Computed values

L12-ordered Fe₃Pt, Ga_Fe, 1 out of 24; GGA-PBEsol (remark: doubtful); total magnetic moment per cell 60.78 Bohr magnetons
Pt9ZnIn2 (space group P4/mmm), Ga substituting for In, 1 in 4; GGA-PBEsol; substitution energy E_sub -0.22 eV
InVSe₂ (space group #187), (112̄0) surface, 6.6 Å thick; GGA-PBEsol; γ_surf 0.90 J/m^2
6H-Ba₄Ta₂O₉ (space group #176), Mn_Ta, 1 out of 4; HSE06 hybrid DFT; substitution energy E_sub 7.34 eV
Pd2AuCuSn4, (10-10) film, about 11 Å thick, with In for the outermost Sn; HISS+SOC (remark: doubtful); density of states N(E) averaged over approximately EF ± 0.2 eV 0.310 states/eV per atom
Pd4Au7 (space group P-1), (010) surface, 9.7 Å film; SevenNet-l3i5 (machine-learned potential); γ_surf 1.06 J/m^2
Rh3Co7 (space group Amm2), (110) surface, 3.9 Å film; PBEsol+DMFT; largest local d moment surviving at long times in the paramagnet 1.531 Bohr magnetons; maximum equal-time d-shell moment 1.871 Bohr magnetons; quasiparticle mass enhancement 3.089
Mn2FePdCo2 (space group P4mm); r2SCAN+rVV10; calculated electronic band gap 0.00 eV
Ag₂Ga₂SeTe₃ (space group #5), P_Te (site 2 of 2), 1 out of 12; r2SCAN+D3(BJ)-ATM; substitution energy E_sub 0.97 eV
Au₅ZnSb (space group #123); GGA-PBEsol; volume per atom 18.7 Å³ per atom
NbSn₃S₈, Sb_Nb in a sheet, 1 out of 4; r2SCAN meta-GGA; unit-cell parameter a 3.610 angstrom; lattice constant b 12.82 angstrom; vertical distance between the top and bottom atoms 2.998 angstrom; avg. dopant–NN distance (6 neighbors) 2.569 angstrom; per-atom area change ΔA/A0 -0.104 %
La₄Ir₃RhAu₂ (space group #8); GGA-PBEsol; calculated electronic band gap 0.00 eV
Y₆PdCu₅ (space group #65), (0 1 0) surface, 21.8 Å thick; r2SCAN meta-GGA; average distance from each atom to its closest neighbor 2.905 angstrom; extent of the slab's atomic coordinates along the surface normal 19.77 angstrom; minimum distance between any two atoms 2.807 angstrom
orthorhombic Bi₂SiO₅ (space group #36), Sb_Bi, 1 out of 8; LAK; calculated largest energy gap near the Fermi level 3.218 eV; calculated HOMO-LUMO energy gap ΔEHL 3.218 eV
Th2S2SeH2, As substituting for Se in a sheet, 1 in 4; r2SCAN meta-GGA; E_vac − E_CBM 6.88 eV
Au₂Ag₃ (space group #71), (0 0 1) surface, 21.5 Å thick; r2SCAN meta-GGA; γ_surf 1.02 J/m^2
Mn₂Fe₄PdPtCo₄ (space group #12); rMS-RPBEl (remark: doubtful: it includes the strain energy of another functional's geometry); E_f -0.20 eV/atom
InAl₇PAs₇ (space group #8), Va_As⁰ (site 1 of 5), 32-site supercell; r2SCAN meta-GGA; mean outward NN displacement Δr around the defect -0.119 angstrom; maximum host-atom displacement Δr_max 0.458 angstrom
ordered Hg₀.₅Zn₀.₅Te (space group #122), (1 1 0) surface, 13.4 Å thick; MS-B86bl; calculated direct band gap 0.935 eV
pyrite-type PbO₂ (space group #205), (1 1 0) surface, 7.6 Å thick; r2SCAN meta-GGA; γ_surf 1.08 J/m^2
SrCuO2 (space group Cmcm), In substituting for Cu, 1 in 8; DFT-LDA; density of states N(E) averaged over approximately EF ± 0.4 eV 0.224 states/eV per atom
Hf2Sb (space group I4/mmm), (001) surface, 4.7 Å film; HSEsol; density of states N(E) averaged over approximately EF ± 0.2 eV 0.796 states/eV per atom
CaMg2Cu2 (space group I4/mmm); HSE06 hybrid DFT (remark: doubtful: it includes the strain energy of another functional's geometry); E_f -0.07 eV/atom
ZrSeTe (space group P63mc), sheet, 5 layers; r2SCAN meta-GGA; E_vac − E_CBM 4.97 eV